Calculated properties

* K2PtP2 [Cmcm]: r2SCAN formation energy -0.67 eV per atom
* Na2SrSnS4 [I-42m]: r²SCAN+rVV10 formation energy -1.35 eV per atom
* Li2GeSiO5 [Cm]: r²SCAN+rVV10 formation energy -2.35 eV per atom
* KBSe2 [Fddd]: r²SCAN+rVV10 formation energy -0.71 eV per atom
* ordered Cs0.5Na0.5N3 [R-3m]: r2SCAN formation energy -0.10 eV per atom
* Tl2CaZrS4 [C2/c]: r2SCAN formation energy -1.50 eV per atom
* MgAs2O6 [P-31m]: r2SCAN formation energy -1.77 eV per atom
* CaLuTe2 [R-3m]: r²SCAN+rVV10 formation energy -1.59 eV per atom
* ZnSb2O3Cl2 [Pnma]: r²SCAN+rVV10 formation energy -1.47 eV per atom
* K2Li2TiSe4 [Ibam]: r2SCAN formation energy -1.47 eV per atom
* Lu2RuCF2 [Immm]: r²SCAN+rVV10 formation energy -2.22 eV per atom
* In3TaF6 [P-1]: r2SCAN formation energy -2.48 eV per atom
* Cs2MgMnCl6 [Fm-3m]: r²SCAN+U formation energy -2.09 eV per atom
* BaSn(PO4)2 [C2/m]: LDA formation energy -2.70 eV per atom
* ThAuAl [P-62m]: r2SCAN formation energy -0.67 eV per atom
* lead(II) telluride (PbTe) [P6_3/mmc]: r²SCAN+rVV10 formation energy -0.47 eV per atom [lab value: PbTe (B1, Fm-3m): formation enthalpy = -73.2 kJ/mol (298 K)]
* Cr2SeS2 [Immm]: r²SCAN+rVV10 formation energy -0.89 eV per atom
* TaPt2Zn [I4/mmm]: r2SCAN formation energy -0.58 eV per atom
* HfCu2Zn [Fm-3m]: r2SCAN formation energy -0.21 eV per atom
* CsCl-type ammonium fluoride: rev-vdW-DF2 formation energy -0.89 eV per atom [lab value: NH4F (solid, P63mc): formation enthalpy = -467 kJ/mol, or -0.807 eV/atom (298 K)]
* KAlWO5 [P2_1/m]: r2SCAN formation energy -2.61 eV per atom
* IrPS [P213]: r2SCAN formation energy -0.87 eV per atom
* YAuPb [F-43m]: r2SCAN formation energy -0.82 eV per atom
* Ba2ZnF6 [I4/mmm]: r2SCAN formation energy -3.66 eV per atom